Simulation summary

crystal, space group, system, theory, remark, result
monoclinic hafnium(IV) oxide, P2_1/c, "defect pair of a H interstitial and N replacing O, most stable configuration of each charge state", r²SCAN, not checked against measurements, lowest principal value of the force dipole tensor at defect charge q = 0 (positive when it dilates the crystal) -1.0 eV; middle principal value of the elastic dipole tensor P_ij at q = 0 (positive = expands the crystal) 2.2 eV; largest eigenvalue of the defect force-dipole tensor at charge 0 (positive when the defect expands the lattice) 6.4 eV
B2 RuAl, Pm-3m, -, HSE, "not checked against measurements; this method has a lower state, which isn't used", "Fermi surface area (both spin channels included) 52.7 Å⁻²; average Fermi velocity 8.68 ×10⁵ m/s; g(E_F), electronic density of states per atom at the Fermi level 0.685 states/(eV atom)"
the gas-phase dissociative ionization e⁻ + RuHCl → RuH + Cl⁺ + 2 e⁻, -, -, ωB97M-V//ωB97X-D3(BJ), not checked against measurements; a ground state's spin is unsure, 0 K thermochemical threshold energy 16.44 eV
vacant O site in low-density amorphous InGaZnO4 (mass density 4.75 g/cm³), -, "168-atom model no. 5, E_F = E_CBM, chemical potential from ½O2", HISS, a learned potential made the glass; not checked against measurements; the highest saddle's energy is only estimated; corrected for the glass's own relaxation, "E_f + E_m (lowest formation energy, long-range migration barrier), q = +2 5.44 eV"
alpha-quartz SiO2, P3221, "P on O's site, net spin 0 μB at charge +5 and 1 μB at charge +4", HSE, it has rearranged away from the named sites; an unsure charge correction, ΔQ (+5/+4) 5.71 amu^½ Å; largest single-atom relaxation between charge states +5 and +4 0.63 Å
bare Mo(110) slab, -, "reaction Ta(NtBu)(NMe2)3 → C10H26N4Ta* + H* (by C-H scission; Ta(NtBu)(NMe2)3 = (tert-butylimido)tris(dimethylamido)tantalum), in-plane cell area 1.12 nm²", RPBE//r²SCAN+rVV10, not checked against measurements, "energy change from isolated reactants to adsorbed products, surface annealed -0.44 eV"
ordered Hf0.5Zr0.5O2, Pc, "W replacing Hf, M_tot = 1 μ_B at q = +1, M_tot = 2 μ_B at q = 0", HSE, "such barriers missed their lab check, and real ones can be far lower", "electron capture barrier E_b (classical, CCD, initial charge state q = +1) 0.43 eV; electron capture barrier from Marcus theory (initial charge state +1) 0.40 eV"
the reaction CHC* → CH* + C* on Cu(111), -, -, rev-vdW-DF2, this method missed its lab check; the saddle has no imaginary mode on a rigid slab, "E_TS − E_IS, with the adsorbed reactant as initial state 2.77 eV"
gas-phase dissociative ionization e⁻ + SnEtCl2 → SnCl2 + C2H5⁺ + 2 e⁻, -, -, PBE0-D3(BJ)//ωB97X-D3(BJ), not checked against measurements, 0 K thermochemical threshold energy 9.05 eV
wurtzite AlN with a B cation site fraction of 16.7% and every dopant column along c fully occupied, -, "variable-cell relaxation to zero stress, Al40B8N48 supercell", HSE, this method missed its lab check, calculated E_g (counting any defect levels) 5.9 eV
8-formula-unit SrTiO3 perovskite supercell with 1 Mg substituted for Sr, -, "stress-free, space group Amm2, pseudocubic axes a ≤ b ≤ c, single domain at 0 K and fixed strain", LDA, "the same calculation in r2SCAN+rVV10 missed its lab check; the cell is polar, so this may be a frozen ferroelectric's response; omits the quantum motion that keeps real SrTiO3 non-polar", lowest principal static k-value 42.2; principal static dielectric constant ε_2 (ε_1 ≤ ε_2 ≤ ε_3) 66.9; max. principal static k-value 134
substitutional H at the O site in orthorhombic Hf0.5Zr0.5O2 between TiN(111) electrodes with an excess of 5.6 O per nm², -, "in Hf0.5Zr0.5O2 (orthorhombic), d = 8.0 Å from the outer electrode plane at interface 1, bonded neighbors 2 Hf + 1 Zr, 6.3x10^13 cm^-2", LAK, one site in one model; the defect moves or rebonds away from this site; includes another atom's leaving its site; the oxide holds a little charge at the Fermi level, charge state at the electrode Fermi level -1 e